Calculations on rhombohedral Sc6MoO12 (R-3, No. 148) with r2SCAN, from the elastic constants yield a polycrystalline longitudinal sound velocity of 8.14 km s⁻¹, a shear-wave speed in the polycrystal of 4.30 km s⁻¹ and a Debye characteristic temperature from elastic data of 632 K.